| Formula | Case | Theory | Remark | Result |
|---|---|---|---|---|
| dimer-reconstructed Si(100)-(2×1) surface with each dimer atom capped by one H | etch step (*Ge)2(*GeH)SiF + HF(g) + H2O(g) → (*Ge)(*GeH)SiF2 + *GeH + H2O(g) (HF breaking the Si-Ge back bond, with H2O as the proton's relay; Ge in place of three of the site's Si neighbours), 1.18 nm² slab cell | r2SCAN+rVV10 | this method missed its lab check on barriers; a higher saddle may lie on the way; the saddle covers only a later part of the step | activation barrier relative to the adsorbed state 1.03 eV; saddle-point energy relative to the separated reactants 0.14 eV |
| amorphous SiO2 with 4.1 OH per nm² | etch step (*O)3Si(OH) + H2O(g) → (*O)2Si(OH)2 + *OH (H2O breaking the Si-O back bond), at a site where one Si atom starts bonded to O at 1.60, O at 1.63, O at 1.64, O at 1.64 Å, 1.45 nm² cell | rev-vdW-DF2//r2SCAN+rVV10 | r2SCAN+rVV10 missed its lab check on barriers; a higher saddle may lie on the way; one patch of a glass that a learned potential made; one site of one small amorphous model; the surface is metastable, as it has a lower form | activation barrier relative to the adsorbed state 1.51 eV; saddle-point energy relative to the separated reactants 0.94 eV; activation energy of the reverse reaction 1.76 eV |